According to r²SCAN, YIrBi (P-62m, No. 189) has a density of electronic states g(E) within roughly 0.2 eV on either side of the Fermi level of 0.487 states/eV per atom. At the PBEsol level, neutral In_Mg in Mg3Rh2NiIn3 (P-62m, No. 189) (27-atom cell, from the pure elements) shows an energy of formation of 0.24 eV. According to r²SCAN, HfTi3C2N2 (Pmmm, No. 47) has a lattice parameter a of 3.099 Å, a lattice constant b of 4.342 Å and a c of 6.213 Å. According to PBEsol, K2Sb2STeSe2 (P1, No. 1) has a ΔH_mix relative to K2Sb2SSe3 (P1) and K2Sb2STe3 (P1) of -1.128 meV/atom. According to r2SCAN-L, Zn_Al in Mg3Ag4Al (R-3m, No. 166) (1 in 4) has a density of electronic states g(E) within roughly 0.4 eV on either side of the Fermi level of 0.270 states/eV per atom. At the HSE06 level, the Pb4Se3Te (1 0 0) surface (P2_1/m, No. 11) (10.1 Å film) (remark: doubtful: the cells may differ in a second way, such as a distortion that only some of them made, so their differences needn't come from the stated change) shows a valence band maximum below the vacuum level of 4.90 eV. According to vdW-DF2, the (110) surface of Ca3LaGe2 (Pmc21) (4.2 Å film) (remark: doubtful: it includes the strain energy of another functional's geometry) has a surface formation energy of 0.72 J m-2. At the r2SCAN+rVV10 level, ScNiGa2 (Cmcm, No. 63) shows a ΔE_f of -0.71 eV/atom.